amorphous SiO2 with 4.1 OH per nm², reaction Mo(cht)(CO)3 → Mo(cht)(CO)2* + CO (Mo(cht)(CO)3 = tricarbonyl(cycloheptatriene)molybdenum) at a full inhibitor layer of trimethoxy(propyl)silane (bound by Si(nPr)(OMe)3 + H* → SiC5H13O2* + CH4O; 2.8 per nm²), less one molecule per cell,, 1.45 nm² cell, gas at 10 Pa / transition-state theory on rev-vdW-DF2//r²SCAN+rVV10 (remark: not checked against measurements; from a constrained structure, not a true saddle; one patch of a glass that a learned potential made; the slab has a lower form; with estimated vibrations) / log10 of net reaction events per site per second at 150 °C, disregarding competing reactions: -10.4 / log10 of net reaction events per site per second at 250 °C, disregarding competing reactions: -8.6 / log10 of net reaction events per site per second at 350 °C, disregarding competing reactions: -7.4